H-type La$_{2}$Si$_{2}$O$_{7}$ (P$\bar{1}$, triclinic)
functional: r²SCAN
highest polar LO phonon frequency: 1060 cm^-1

Sr4CrRuO8 (Cmmm)
functional: r2SCAN+U and HSE06
highest polar LO phonon frequency: 763 cm^-1

Fe$_{2}$Sr$_{3}$TeO$_{9}$ (P$\bar{3}$m1, trigonal)
functional: r2SCAN+U and HSE06
highest polar LO phonon frequency: 788 cm^-1

TbKP$_{4}$O$_{12}$ (P2$_{1}$, monoclinic)
functional: r²SCAN
highest polar LO phonon frequency: 1337 cm^-1

Ba$_{2}$CoAs$_{2}$O$_{8}$ (P$\bar{1}$, triclinic)
functional: r2SCAN+U and HSE06
highest polar LO phonon frequency: 898 cm^-1

Bi$_{2}$CaB$_{4}$O$_{10}$ (P$\bar{1}$, triclinic)
functional: r²SCAN
highest polar LO phonon frequency: 1497 cm^-1

BaGeSe$_{2}$ (Pmc2$_{1}$, orthorhombic)
functional: r2SCAN and r2SCAN+rVV10
highest polar LO phonon frequency: 271 cm^-1

indium gallium fluoride In$_{2}$GaF$_{5}$ (C2/c, monoclinic)
functional: r2SCAN and r2SCAN+rVV10
highest polar LO phonon frequency: 594 cm^-1